Formula  Space group  System  observed  Theory  Remark  Theoretical VBM–CBM gap [eV]
Ta2O5  C2/m  -  Ta2O5 (orthorhombic): band gap 4.1 eV  HSE06+D3(BJ)  -  3.78
triclinic SnWS₄  P1, No. 1  -  -  optB88-vdW  -  0.00
tetragonal Ti₃Te₂  I4/mmm, No. 139  -  -  HSE06+D3(BJ)  -  0.00
tetragonal ordered Ca₃Mg₀.₅Cd₁.₅In₀.₅Ga₀.₅  I4mm, No. 107  -  -  DFT-HSE06  -  0.00
tetragonal ScKTe₂  P-42₁m, No. 113  -  -  DD-r2SCANH  -  1.71
orthorhombic BaScAgS₂Se  Cmcm, No. 63  at a pressure of 1 GPa  -  TASK  -  1.95
cubic TiTaMo₂  F-43m, No. 216  -  -  DFT-r2SCAN  -  0.00
trigonal antimony(III) telluride  P-3m1, No. 164  -  Sb2Te3 (phase not stated): band gap 0.3 eV (approximate value, p-type)  B3LYP  doubtful: the step to a band edge, which was taken from another method's bands, may not hold here  1.08
Ca3SSe2  P-3m1  at 0.5 GPa  -  DFT (LDA)  -  1.90
orthorhombic SrPtO₃  Cmcm, No. 63  -  -  WC  -  0.93
trigonal Ti₂SnSSe₅  P3m1, No. 156  lattice parameters set to Hf₂SnSSe₅ values  -  rVV10  doubtful: the gap is so narrow that the bands may be crossed or inverted  0.05
BaSrCaMoO6  F-43m  -  -  DD-PBE0  -  4.01